tetragonal GeS2 (I-42d, #122)
functional: MACE-MPA-0 (machine-learned potential)
bulk modulus B: 22 GPa
expt.: GeS2 (amorphous): bulk modulus 13.5 GPa

Ga3InO8Pb2 (R-3m, #166)
functional: MACE-MPA-0+D3(BJ) (machine-learned potential)
bulk modulus B: 109 GPa

BeZn2Te3 (P3m1)
functional: r2SCAN
bulk modulus B: 52 GPa

FLi2NaTe (P4/mmm, #123)
functional: LDA
bulk modulus B: 44 GPa

Al2SSe2 (Cm)
functional: r2SCAN
bulk modulus B: 33 GPa

Mo3NiRu2 (P-6m2, #187)
functional: PBEsol
bulk modulus B: 282 GPa

Al2GaIn2Pt (P-4m2, #115)
functional: HSE06
bulk modulus B: 80 GPa

La8Te11S (C2)
functional: PET-OMat-S+D3(BJ) (machine-learned potential)
bulk modulus B: 29 GPa

Mo4Nb2TaW (P2/m, #10)
functional: PBEsol
bulk modulus B: 252 GPa

YLu2Sc3Pd6 (Immm)
functional: r2SCAN
bulk modulus B: 112 GPa

Sc3PdCu2Zn3 (P-62m)
functional: SevenNet-0 (machine-learned potential)
bulk modulus B: 96 GPa

HfMg3N6Zr2 (C2/m, #12)
functional: r2SCAN
bulk modulus B: 195 GPa

AlCu2Ti (P63/mmc, #194)
functional: PET-OMAD-S (machine-learned potential)
bulk modulus B: 131 GPa

Al4MnPt2 (R-3m, #166)
functional: MACE-MPA-0 (machine-learned potential)
bulk modulus B: 138 GPa

GeSi2 (P43212, #96)
functional: PET-OMAD-S (machine-learned potential)
bulk modulus B: 67 GPa

GeMo2Nb4Si3 (Amm2, #38)
functional: PET-OMat-S (machine-learned potential)
bulk modulus B: 194 GPa

Ga4Pt3Sr (P4/mmm, #123)
functional: HISS
bulk modulus B: 106 GPa

AgScSr2Te4 (P2/m, #10)
functional: PBEsol
bulk modulus B: 46 GPa

AlBa2O6Ru (Fm-3m, #225)
functional: r2SCAN
remark: not the ground state
bulk modulus B: 175 GPa

CaLa3Te4 (P63/mmc, #194)
functional: HSE06
bulk modulus B: 52 GPa

Zr4TiIn5 (P4/mmm)
functional: PBEsol
bulk modulus B: 105 GPa

C3Si4Sn (R3m, #160)
functional: PBEsol
bulk modulus B: 143 GPa

Cl2I2In2RbTl (P2/m, #10)
functional: PET-MAD-S 1.6 (machine-learned potential)
bulk modulus B: 16 GPa

Ba3O6W (R-3, #148)
functional: r2SCAN
bulk modulus B: 88 GPa

WPdAu3 (Cm)
functional: EAM (force field)
bulk modulus B: 162 GPa

Al3CuGa2Y3 (P-62m, #189)
functional: MACE-MPA-0 (machine-learned potential)
bulk modulus B: 77 GPa

NaLaTl2I6 (R3)
functional: PET-OMat-S (machine-learned potential)
bulk modulus B: 11 GPa

Ag7Al (I4/mmm, #139)
functional: PET-OMat-S (machine-learned potential)
bulk modulus B: 91 GPa

Ca3PClBr2 (P4/mmm)
functional: r2SCAN
bulk modulus B: 41 GPa

CuIn2Ni2 (P-3m1, #164)
functional: PBEsol
bulk modulus B: 122 GPa

Ti8Al5Ga (Immm)
functional: SevenNet-0 (machine-learned potential)
bulk modulus B: 113 GPa

NiSr3 (P6322, #182)
functional: HSE06
bulk modulus B: 18 GPa